Computed values

crystal; method; remark; zero-frequency dielectric constant
amorphous HfO2-Lu2O3-Ta2O5 (19.2 mol% Lu2O3 and 9 mol% Ta2O5, balance HfO2); r²SCAN; a learned potential made the glass; 18.0
amorphous B2O3-doped SiO2 (16.3 mol% B2O3); r²SCAN; a learned potential made the glass; 3.75
amorphous Si0.55Al0.3B0.15OxNy (N/(N+O) = 0.47); r²SCAN; a learned potential made the glass; 6.99
amorphous ZnO-SiO2-WO3 (30 mol% SiO2 and 15 mol% WO3, balance ZnO); r²SCAN; a learned potential made the glass; 9.49
amorphous SiO2-B2O3-Al2O3 (26.7 mol% B2O3 and 6.7 mol% Al2O3, balance SiO2); r²SCAN; a learned potential made the glass; 3.73
amorphous Hf oxynitride with 50% N; r²SCAN; a learned potential made the glass; 24.5
amorphous SiO2-La2O3-TiO2 (23.5 mol% La2O3 and 12.3 mol% TiO2, balance SiO2); r²SCAN; a learned potential made the glass; 12.3
amorphous Se69Ge31; r²SCAN; a learned potential made the glass; 8.20